Computed values

When gaseous TeMe(OSiMe3) (name: methyl(trimethylsiloxo)tellurium) is calculated with ωB97X-D3(BJ), the Te partial atomic charge (Hirshfeld) is 0.22 e, the total Hirshfeld charge of the methyl group is -0.01 e and the Hirshfeld charge on the trimethylsiloxo ligand is -0.21 e. We ran ωB97X-D3(BJ) on gaseous Te(NEt2)(OH)⁺ (doublet, cation of: (diethylamido)(hydroxo)tellurium) (remark: the ion is at best metastable) and found that its Te partial atomic charge (Hirshfeld) is 0.64 e, its net Hirshfeld charge on the diethylamide ligand is 0.40 e, its net Hirshfeld charge of the hydroxide ligand is -0.04 e, its Hirshfeld spin on Te is 0.44, its Hirshfeld spin population ρ_s(NEt₂) is 0.53 and its Hirshfeld N_α − N_β for the hydroxo ligand is 0.03.